Simulation summary

Task: estimate the RPBE ΔSCF on r2SCAN+rVV10 geometries result for a surface Ru atom (bonded to O and 9 Ru, and to Se of the adsorbate; 1.1 Å below the adsorbate-free surface's top heavy atom; one of 2 alike) beside reacted H2Se (split into HSe (on Ru) and H (on Ru)) on Ru(0001), with a quarter layer of O in hcp hollows (2×2) (coverage 0.99 per nm²) (remark: its lab check passed, but had no case like this; other products may be lower).
Answer: core-level Ru 3d5/2 binding energy (from the Fermi level, calibrated to one measured line) 280.01 eV and core-level Ru 3d5/2 binding-energy shift (relative to the substrate's own line) 0.02 eV

Q: What does PBEsol ΔSCF on r2SCAN+rVV10 geometries give for a surface Ru atom (bonded to 6 Al and 4 Ru, and to 2 C of the adsorbate; 0.2 Å above the adsorbate-free surface's top heavy atom; one of 2 alike) beside intact adsorbed CpH on clean RuAl(110) (adsorbate coverage of 1.00 per nm²) (remark: its lab check passed, but had no case like this; its calibration, in a metal, may not carry over)?
A: The core-level Ru 3d5/2 binding energy (from the Fermi level, calibrated to one measured line) is 278.96 eV.